Calculated properties

| formula | space group | case | functional | remark | result |
|---|---|---|---|---|---|
| CaNi4O8 | R-3m | Sb substituting for Ni (site 2 of 2), 1 in 8 | PBEsol | doubtful | substitution energy -1.34 eV |
| (100)-oriented VRuNiGa surface | I-4m2 | 5.7 Å thick film | LDA | - | work function 4.83 eV |
| CaMg<sub>2</sub>Al<sub>2</sub>N<sub>4</sub> | Cm | V<sub>Al</sub><sup>×</sup> center (site 2 of 2), 27-atom cell, chemical potentials of the pure elements | LDA | doubtful: it includes the strain energy of another functional's geometry | formation energy 9.05 eV |
| MgGeF<sub>4</sub> | P1 | 2D sheet, 1 layer thick | r2SCAN+rVV10 | - | ionization energy 7.43 eV |
| Y3AuZn2Al2Ga | Amm2 | - | MACE-MPA-0 (machine-learned potential) | - | shear modulus (Hill average) 44.57 GPa; Young's modulus (Hill average) 112.6 GPa; highest zone-centre vibration of the computed cell 234.8 cm⁻¹; energy of mixing from Y3AuZn2Al3 and Y3AuZn2Ga3 in the P-62m structure -0.428 meV/atom; Poisson's ratio (Hill average) 0.264; longitudinal speed of sound in a polycrystal 4.652 km/s |
| (010)-oriented IrIn<sub>2</sub>BiO<sub>8</sub> surface | Cmmm | 3.5 Å thick film | PBEsol | not the ground state | ionization energy 5.69 eV |
| Cd<sub>3</sub>Zn<sub>6</sub>Se<sub>3</sub>AsTe<sub>5</sub> | Cm | far configuration | SOGGA | doubtful: it includes the strain energy of another functional's geometry | interaction energy of the pair (negative for attraction) 0.015 eV |
| orthorhombic Y2IrNiAl(100) surface | No. 44 | 4.1 Å film | PBEsol | - | surface energy 1.46 J/m² |
| Pd3Au4AgSn8 | P-3m1 | - | HSE06 | - | density of states within about 0.4 eV of the Fermi level 0.294 states/eV per atom |
| Mg<sub>14</sub>GaSn | P4/mmm | Ga<sub>Mg</sub><sup>×</sup> center (site 4 of 5), simulation box of 32 atoms | r2SCAN-L | - | density of states within about 0.4 eV of the Fermi level 0.409 states/eV per atom |
| (100)-oriented SrIr<sub>2</sub>As<sub>2</sub> surface | I4/mmm | 6.1 Å thick film | r2SCAN | - | density of states within about 0.2 eV of the Fermi level 0.493 states/eV per atom |
| VCr2 | I4/mmm | - | r2SCAN | - | volume 11.9 Å³ per atom |
| C54 titanium digermanide | - | - | vdW-DF2 | doubtful: it includes the strain energy of another functional's geometry | formation energy -0.05 eV per atom |
| La2RuNi3 | R-3m | Ca substituting for La, 1 in 8 | r2SCAN-L | - | density of states within about 0.4 eV of the Fermi level 0.822 states/eV per atom |
| HfPt<sub>3</sub>Se<sub>5</sub>Te<sub>3</sub> | P3m1 | Sb<sub>Se</sub> center (site 4 of 5), site fraction 1/15 | MS0 | - | density of states within about 0.4 eV of the Fermi level 0.271 states/eV per atom |
| (11-20)-oriented Sc<sub>2</sub>TeSe surface | P6<sub>3</sub>/mmc | 3.9 Å thick film | r2SCAN | - | theoretical band gap 0.00 eV |